Calculated properties

Compound; Case; Theory; Remark; Result
hydroxylated monoclinic ZrO2(-111), with 4.5 bridging OH per nm²; "C atom (in C9H17N2O3Zr; bonded to H, 2 C and Zr; one of 5 alike) of the adsorbed product of the step O-Zr(C5H5)(NMe2)2* + O3 → O-Zr(C5H5)(NMe2)(NMeCH2-OOOH)* (earlier: ZrCp(NMe2)3 binds at O-H and loses NMe2 as HNMe2), coverage 0.75 per nm²"; r²SCAN+rVV10; the product may have lower forms; "carbon–hydrogen bond length 1.08 Å; shortest C–C bond length 1.41 Å; longest C–C bond 1.42 Å; carbon–zirconium bond length 2.59 Å; z coordinate relative to the highest non-hydrogen atom of the slab without adsorbate 3.2 Å"
bare W(110) slab; C atom (bonded to 3 H and C) of intact adsorbed BuSH, areal coverage of 0.88 per square nanometer; r²SCAN+rVV10; at best metastable, as a reacted form is lower; "carbon–hydrogen bond length 1.09 Å; C–C bond length 1.52 Å; z coordinate relative to the highest non-hydrogen atom of the slab without adsorbate 4.3 Å"